Formula, Case, Functional, Remark, Result
"native oxide of tungsten, modeled as amorphous WO3 with 4.1 OH per nm²", "H2O adsorbed on a full inhibitor layer of ethanol (bound by EtOH + OH* → C2H5O* + H2O; 3.4 per nm²), 1.46 nm² surface unit cell, gas-phase pressure of 10 Pa", transition-state theory on HSE06-D3(BJ)//r2SCAN+rVV10, r2SCAN+rVV10 missed its lab check on layers' densities and losses; one patch of a glass that a learned potential made, "log10 θ_eq of the intact molecule at 250 °C, neglecting reactions -8.1"
clean (110) surface of tungsten, "reaction AlMe2(OiPr) → AlC4H10O* + CH3* (AlMe2(OiPr) = isopropoxodimethylaluminium) at a full inhibitor layer of aniline (bound by aniline → C6H6N* + ½ H2; 2.7 per nm²), A = 1.48 nm² per cell", optB88-vdW//r2SCAN+rVV10, "not checked against measurements; an unconfirmed saddle; the inhibitors move aside, over an unknown barrier; the top may be a constrained point on the way into the layer", "saddle-point energy relative to the isolated reactants 0.00 eV; E_a from the adsorbed state 1.31 eV; shift of the transition-state energy by the inhibitor, inhibited less uninhibited surface, each at its best site 2.54 eV"
a-HfO2 with 6.7 F/nm², "MoO2Cl2 adsorbed on a full inhibitor layer of butanethiol (bound by BuSH + F* → C4H9S* + HF; 4.2 per nm²), A = 1.19 nm² per cell", HSE06-D3(BJ)//r2SCAN+rVV10, not checked against measurements; one patch of a glass that a learned potential made; the slab has a lower form, ΔE_ads for the molecularly adsorbed state (negative = stable) -1.19 eV
"H-capped germanium (100)-(2×1) surface, one H on each atom of the dimers", "HfCl4 adsorbed, 1.28 nm² surface unit cell, gas-phase pressure of 10 Pa", transition-state theory on rev-vdW-DF2//r2SCAN+rVV10, not checked against measurements, "log10 θ_eq of the intact molecule at 250 °C, neglecting reactions -8.7"
clean (0001) surface of ruthenium, "reaction [C6H5S]* + Ru(tmm)(CO)3 → [C6H5S]Ru(tmm)(CO)2* + CO (Ru(tmm)(CO)3 = tricarbonyl(trimethylenemethane)ruthenium) at a full inhibitor layer of benzenethiol (bound by PhSH → C6H5S* + ½ H2; 1.9 per nm²), A = 1.57 nm² per cell", rev-vdW-DF2//r2SCAN+rVV10, "not checked against measurements; from a constrained structure, not a true saddle", saddle-point energy relative to the isolated reactants 0.63 eV; E_a from the adsorbed state 1.14 eV
amorphous Ta2O5 with an OH density of 4.7 nm⁻² and an adsorbed O-Mo(C6H6)(C6H6·H)* left by O-H* + Mo(C6H6)2, "reaction Mo(C6H6)(C6H6·H)* + H2 → Mo(C6H6·H)(H2)* + C6H6 (with the co-reactant's H-H bond parted), A = 1.27 nm² per cell", optB88-vdW//r2SCAN+rVV10, not checked against measurements; one patch of a glass that a learned potential made; the slab has a lower form, "reaction energy including product desorption, relative to the separated reactants 1.15 eV"
bare (100) face of TiN, "reaction C6H4N3* + H2 → benzotriazole + H* at a full inhibitor layer of benzotriazole (bound by benzotriazole → C6H4N3* + ½ H2; 5.0 per nm²), 1.78 nm² surface unit cell, gas-phase pressure of 10 Pa", transition-state theory on r2SCAN+rVV10, this method missed its lab check on layers' densities and losses, "k_B T² d ln k/dT for the reaction from the adsorbed state at 250 °C 0.47 eV; log10 of the pre-exponential factor for the reaction from the adsorbed state in s⁻¹ at 250 °C 12.1; log10(k/s⁻¹) from the adsorbed state at 250 °C 7.6; log k_b (base 10, backward reaction, s⁻¹) at 250 °C 9.1; Arrhenius activation energy of the gaseous product's desorption step, 250 °C 1.93 eV; lg(A/s⁻¹), desorption of the gaseous product, T = 250 °C 19.1"
"amorphous SiO2 with 4.1 OH per nm², carrying the product of O-H* + Mo(MeCp)(CO)2(NO) → O-Mo(CO)2(NO)* + MeCpH", "reaction Mo(CO)2(NO)* + H2 → MoH(CO)2(NO)* + H* (with that H on an atom that held the fragment), A = 1.45 nm² per cell", r2SCAN+rVV10, one patch of a glass that a learned potential made; the slab has a lower form, "d_TS(H–O) of the bond formed in the reaction 1.12 Å; d_TS(Mo–H) of the bond formed in the reaction 1.90 Å; H-H distance at the transition state, for a bond that the reaction breaks 1.17 Å; lower limit of the transition-state imaginary frequency 683 cm-1"
(2×1)-reconstructed Si(100) with each dimer capped by one OH and one H (OH groups all on the same side of the row), "reaction O-H* + Hf(MeCp)2Me(OMe) → O-Hf(MeCp)2Me* + MeOH (Hf(MeCp)2Me(OMe) = methoxo(methyl)bis(methylcyclopentadienyl)hafnium), A = 1.18 nm² per cell", ωB97M-V//r2SCAN+rVV10, not checked against measurements, "reaction energy with the products still adsorbed, referenced to the separated reactants -1.41 eV; reaction energy including product desorption, relative to the separated reactants -0.69 eV; ΔE_des (gaseous product) 0.72 eV"
amorphous Al2O3 with 7.2 OH per nm², "MoCl5 adsorbed on a full inhibitor layer of phenylphosphonic acid (bound by PhPO3H2 + OH* → PC6H6O3* + H2O; 3.6 per nm²), less one molecule per cell,, 1.11 nm² cell, gas at 10 Pa", transition-state theory on optB88-vdW//r2SCAN+rVV10, not checked against measurements; one patch of a glass that a learned potential made; the reference layer relaxed to a lower form; the slab has a lower form; with estimated vibrations, "log10 θ_eq of the intact molecule at 400 °C, neglecting reactions -6.2"
amorphous Si3N4 with 4.3×10¹⁴ cm⁻² NH2 and 4.3×10¹⁴ cm⁻² NH, "reaction N-H* + Cu(dmap)2 → N-Cu(dmap)* + Hdmap (Cu(dmap)2 = bis(1-dimethylamino-2-propoxo)copper), A = 2.33 nm² per cell", r2SCAN+rVV10, its edge-sharing tetrahedra may be unusually reactive; one patch of a glass that a learned potential made; the slab has a lower form, interatomic distance across the newly formed Cu–N bond in the relaxed product 1.88 Å
"clean NiSi(010) (Pnma setting, b the shortest axis)", "reaction Ru(EtCp)2 → C14H17Ru* + H* (by C-H scission; Ru(EtCp)2 = bis(ethylcyclopentadienyl)ruthenium) at a full inhibitor layer of butanethiol (bound by BuSH → C4H9S* + H*; 4.4 per nm²), 1.13 nm² surface unit cell, gas-phase pressure of 10 Pa", transition-state theory on rev-vdW-DF2//r2SCAN+rVV10, "not checked against measurements; a surface atom is drawn up, over an unknown barrier; from a constrained structure, not a true saddle; the slab has a lower form; with estimated vibrations", k_B T² d ln k/dT for the reaction from the adsorbed state at 250 °C 4.05 eV; log10(k/s⁻¹) from the adsorbed state at 250 °C -26.0; log10 of the reaction probability per surface collision at 250 °C -38.5
clean (0001) surface of cobalt, "reaction [C4H9O3P]H* + MoO2Cl2 → [C4H9O3P]MoOCl2(OH)* at a full inhibitor layer of butylphosphonic acid (bound by BuPO3H2 → PC4H10O3* + ½ H2; 5.4 per nm²), 1.47 nm² surface unit cell, gas-phase pressure of 10 Pa", transition-state theory on r2SCAN+rVV10, not checked against measurements; a higher saddle may lie on the way; an unconfirmed saddle; with estimated vibrations, log10 of the pre-exponential factor for the reaction from the adsorbed state in s⁻¹ at 400 °C 12.4; log10(k/s⁻¹) from the adsorbed state at 400 °C -0.8
clean (111) surface of copper, "reaction Ta(NtBu)(NMe2)3 → C10H26N4Ta* + H* (by C-H scission; Ta(NtBu)(NMe2)3 = (tert-butylimido)tris(dimethylamido)tantalum) at a full inhibitor layer of butanethiol (bound by BuSH → C4H9S* + ½ H2; 6.1 per nm²), A = 1.48 nm² per cell", optB88-vdW//r2SCAN+rVV10, "not checked against measurements; a surface atom is drawn up, over an unknown barrier; from a constrained structure, not a true saddle", "saddle-point energy relative to the isolated reactants 2.97 eV; E_a from the adsorbed state 3.78 eV; shift of the transition-state energy by the inhibitor, inhibited less uninhibited surface, each at its best site 3.58 eV"
clean (110) surface of molybdenum, "reaction Si(OH)(OtBu)3 → Si(OtBu)3* + OH* (Si(OH)(OtBu)3 = tris(tert-butoxy)(hydroxy)silane) at a full inhibitor layer of butanethiol (bound by BuSH → C4H9S* + ½ H2; 5.9 per nm²), less one molecule per cell,, A = 1.54 nm² per cell", optB88-vdW//r2SCAN+rVV10, "not checked against measurements; a structure isn't fully relaxed; a surface atom is drawn up, over an unknown barrier; from a constrained structure, not a true saddle", "saddle-point energy relative to the isolated reactants 6.50 eV; E_a from the adsorbed state 7.54 eV; shift of the transition-state energy by the inhibitor, inhibited less uninhibited surface, each at its best site 8.21 eV"
bare C54-TiSi2(001), "tetrakis(dimethylamido)hafnium adsorbed on a full inhibitor layer of ethanol (bound by EtOH → C2H5O* + H*; 5.1 per nm²), less one molecule per cell,, 1.57 nm² cell", transition-state theory on optB88-vdW//r2SCAN+rVV10, not checked against measurements; the slab has a lower form; with estimated vibrations, Arrhenius E_des for intact molecular desorption at 250 °C 0.93 eV; log10 of the molecular desorption rate constant in s⁻¹ at 150 °C 7.9; log10 of the molecular desorption rate constant in s⁻¹ at 250 °C 10.1; log10 of the molecular desorption rate constant in s⁻¹ at 350 °C 11.5
clean (110) surface of tantalum, "reaction MoF6 → MoF4* + F* + F* (in which further bonds part too), A = 1.23 nm² per cell", optB88-vdW//r2SCAN+rVV10, "r2SCAN+rVV10 missed its lab check on barriers; a higher saddle may lie on the way; a lower path may exist; from a constrained structure, not a true saddle; its electronic state is in doubt; other bonds change too; the path was followed in a higher electronic state", saddle-point energy relative to the isolated reactants -3.39 eV
"hydroxylated monoclinic ZrO2(-111), with 4.5 bridging OH per nm², carrying the product of Ru(C6H6)(chd) → Ru(C6H6)* + chd", "reaction Ru(C6H6)* + H2 → RuH(C6H6·H)*, 1.33 nm² surface unit cell, gas-phase pressure of 10 Pa", transition-state theory on r2SCAN+rVV10, not checked against measurements; a lower path may exist; with estimated vibrations, "k_B T² d ln k/dT for the reaction from the adsorbed state at 250 °C 0.41 eV; log10 of the pre-exponential factor for the reaction from the adsorbed state in s⁻¹ at 250 °C 11.9; log10(k/s⁻¹) from the adsorbed state at 250 °C 7.9; log10 of the site-normalized forward reaction rate in s⁻¹ at 250 °C, treating the reaction as irreversible -0.1"
clean (111) surface of platinum, "reaction MoO2(acac)2 → MoO(acac)2* + O* (MoO2(acac)2 = bis(acetylacetonato)dioxomolybdenum), 1.67 nm² surface unit cell, gas-phase pressure of 10 Pa", transition-state theory on optB88-vdW//r2SCAN+rVV10, "r2SCAN+rVV10 missed its lab check on sticking probabilities; a higher saddle may lie on the way; an unconfirmed saddle; its electronic state is in doubt; the product can fall back, so it assumes a further step that takes 1 s; with estimated vibrations", "log10 of the site-normalised net rate (s⁻¹) at 150 °C, parallel reactions not considered -2.8; log10 of the site-normalised net rate (s⁻¹) at 250 °C, parallel reactions not considered -4.6; log10 of the site-normalised net rate (s⁻¹) at 350 °C, parallel reactions not considered -6.7; log10 of the site-normalised net rate (s⁻¹) at 450 °C, parallel reactions not considered -8.1"
"OH-terminated wz-CoO(0001), 5.7 bridge-bonded OH per nm², a model for cobalt's native oxide", "reaction Ru(acac)2(CO)2 → Ru(acac)(CO)2* + acac* (Ru(acac)2(CO)2 = bis(acetylacetonato)dicarbonylruthenium), 1.40 nm² surface unit cell, gas-phase pressure of 10 Pa", transition-state theory on HSE06-D3(BJ)//r2SCAN+rVV10, "r2SCAN+rVV10 missed its lab check on sticking probabilities; a lower path may exist; a lower, reacted state exists; the product can fall back, so it assumes a further step that takes 1 s", "log10 of the site-normalised net rate (s⁻¹) at 150 °C, parallel reactions not considered -5.0; log10 of the site-normalised net rate (s⁻¹) at 250 °C, parallel reactions not considered -4.8; log10 of the site-normalised net rate (s⁻¹) at 350 °C, parallel reactions not considered -5.9; log10 of the site-normalised net rate (s⁻¹) at 450 °C, parallel reactions not considered -7.4"
amorphous MoO3 with 4.1 OH per nm² (a model of molybdenum's native oxide), "bis(ethylcyclopentadienyl)ruthenium adsorbed on a full inhibitor layer of 3-hexyne (bound by hexyne + H* → C6H11*; 2.7 per nm²), less one molecule per cell,, 1.46 nm² cell", r2SCAN+rVV10, one patch of a glass that a learned potential made, "interatomic distance of the closest molecule–inhibitor hydrogen–hydrogen pair 2.16 Å; Δz of the precursor's Ru from the undisturbed layer's top heavy atom, positive above it 2.3 Å; q_Bader of the adsorbed molecule 0.05 e"
disordered RuO2 on Ru(0001) with an OH density of 3.8 nm⁻² (ruthenium native-oxide model), A = 1.57 nm² per cell, r2SCAN+rVV10, one patch of a glass that a learned potential made; the reference surface relaxed to a lower form, E_vac − E_F 5.56 eV
"Si0.5Ge0.5(100), with OH on each dimer's Si and H on its Ge, on alternate sides of the row", "MoF6 adsorbed, 1.22 nm² cell", transition-state theory on r2SCAN+rVV10, not checked against measurements; an electron probably moves on adsorption; one random arrangement of the alloy, Arrhenius E_des for intact molecular desorption at 250 °C 0.94 eV; log10 of the prefactor of molecular desorption in s⁻¹ at 250 °C 15.7; log10 of the molecular desorption rate constant in s⁻¹ at 150 °C 4.5; log10 of the molecular desorption rate constant in s⁻¹ at 250 °C 6.7; log10 of the molecular desorption rate constant in s⁻¹ at 350 °C 8.1; log10 of the molecular desorption rate constant in s⁻¹ at 450 °C 9.1
"AlN(0001), with NH2 on three in four of the top Al atoms and NH3 on the rest, carrying the product of Mo(PhEt)2 → Mo(PhEt)* + PhEt", "reaction Mo(PhEt)* + H2 → MoH(PhEt·H)*, 1.00 nm² cell, gas at 10 Pa", transition-state theory on optB88-vdW//r2SCAN+rVV10, "not checked against measurements; a higher saddle may lie on the way; a lower path may exist; its electronic state is in doubt; the adsorbed and transition states count from slightly different forms of the surface; the path runs on past a lower product; the polar slab has an unscreened field; the precursor's own reaction is doubtful; the product can fall back, so it assumes a further step that takes 1 s; the reference surface relaxed to a lower form; with estimated vibrations", "log10 of the site-normalised net rate (s⁻¹) at 150 °C, parallel reactions not considered -18.5; log10 of the site-normalised net rate (s⁻¹) at 250 °C, parallel reactions not considered -16.9; log10 of the site-normalised net rate (s⁻¹) at 350 °C, parallel reactions not considered -15.8; log10 of the site-normalised net rate (s⁻¹) at 450 °C, parallel reactions not considered -15.0"